Calculated properties

formula  symmetry  theory  result  experiment
monoclinic calcium indium niobium oxide (Ca2InNbO6)  No. 14  GGA-PBE  density ρ 4.97 g/cc; formation energy with respect to competing phases 6 meV per atom; energy of cohesion 5.80 eV per atom  -
orthorhombic strontium nickel manganese nitride (SrNiMnN2)  No. 59  r²SCAN  ΔEf -0.52 eV per atom  -
olivine Co2SiO4  -  r2SCAN+U  ΔEf -2.07 eV per atom  formation enthalpy -1408 kJ/mol (298 K)
tetragonal potassium silver fluoride (KAgF4)  No. 140  r2SCAN+rVV10  computed band gap 2.16 eV  -
orthorhombic rubidium sodium iron oxide (RbNaFe2O4)  No. 40  GGA-PBE  highest magnetic moment on any atom 3.19 Bohr magnetons; saturation magnetisation μ_0M_s 0.00 T; E(lowest non-FM order) − E(FM) -660 meV per magnetic atom  -
trigonal barium lead fluoride (BaPb2F6)  No. 143  HSE  computed band gap 5.26 eV  -
D1a WNi4  -  r²SCAN  B0 263 GPa  -
orthorhombic lutetium iridium silicide (Lu2Ir3Si5)  No. 72  r²SCAN  V/N 16.1 Å³/atom  -
monoclinic (Cl2O)(Cl2)2·H2O  No. 4  r2SCAN+D4  ΔEf -0.32 eV per atom  -
cubic intermetallic YScAl4  No. 216  r²SCAN  density ρ 3.50 g/cc; formation energy with respect to competing phases 12 meV per atom; N(EF) 0.57 per eV per atom  -
Cs5AuSn4  P-1  HSE  computed band gap 1.14 eV  -
monoclinic potassium silver bismuth oxide (KAg3Bi2O6)  No. 5  r²SCAN  density ρ 6.78 g/cc; energy of cohesion 3.45 eV per atom  -
tetragonal intermetallic Mg2Ir  No. 139  r²SCAN  net magnetic moment μ 0.00 μ_B/atom  -
orthorhombic intermetallic ScZnAl  No. 74  r²SCAN  net magnetic moment μ 0.00 μ_B/atom  -
BaMn4O8  I4/m  r²SCAN  highest magnetic moment on any atom 2.93 Bohr magnetons; saturation magnetisation μ_0M_s 0.00 T; abs(P(EF)) 0.0 %; E(lowest non-FM order) − E(FM) -6 meV per magnetic atom  -
TlLuCo2O6  Pmc21  r²SCAN  shear modulus G 103 GPa; Young's modulus 267 GPa  -